Simulation summary

Crystal & Symmetry & Case & experiment & Method & Result \\
\hline
orthorhombic ordered HgS$_{0.4}$Se$_{0.4}$Te$_{0.2}$ & Imm2, no. 44 & sheared by +1.5% between the [010] and [100] axes & - & PBEsol & total energy per atom referenced to zero strain 0.147 meV per atom; shear stress τ 0.111 GPa \\
Ni8GeSi3 & Pm & - & - & PBEsol & electronic DOS in a window of about ±0.4 eV centered on the Fermi energy 0.428 states/eV per atom \\
monoclinic Hg$_2$ZnTe$_3$ & C2, no. 5 & uniaxial strain ∥ [100]: +1%, transverse dimensions constant & - & HSE06 & calculated min. direct gap 1.475 eV \\
Rb2Ag2SiGeO6 & C2 & - & - & MACE-MPA-0+D3(BJ) (machine-learned potential) & formation energy from the elements -1.68 eV/atom \\
tetragonal Pb$_2$AlNbO$_6$ & P4/mmm, no. 123 & - & - & LDA & direction-averaged hole mass m$_h$ (harmonic mean) 0.424 m₀ \\
trigonal ordered GaP$_{0.5}$As$_{0.5}$ & P3m1, no. 156 & +1.5% biaxial strain parallel to (0001) & - & r2SCAN & perpendicular strain ε$_⊥$ along the (0001) normal -0.597 % \\
rhombohedral ordered AlP$_{0.5}$As$_{0.5}$ & R3m, no. 160 & in the Ga$_2$PAs lattice & - & PBE & static k value 11.0 \\
monoclinic ordered Sc$_{0.25}$Ga$_{0.25}$Al$_{0.5}$N & Pm, no. 6 & - & - & HSEsol & calculated min. direct gap 4.615 eV \\
tetragonal BeFeNi$_2$ & P4/mmm, no. 123 & +2.25% biaxial strain parallel to (001) & - & PBEsol & magnetic moment per atom 0.82 μB/atom \\
Sn3N4 & I-43d & - & Sn3N4 (γ, spinel, Fd-3m): band gap = 1.55 eV & HSE06@PBE & calculated min. direct gap 1.036 eV \\
rhombohedral CaRu$_2$ZrO$_6$ & R32, no. 155 & at 5 gigapascals & - & PBEsol & calculated E$_{gap}$ 0.00 eV \\
monoclinic YSc$_2$InN$_4$ & P2/m, no. 10 & - & - & PBEsol & conduction-band effective mass 0.27 m₀ \\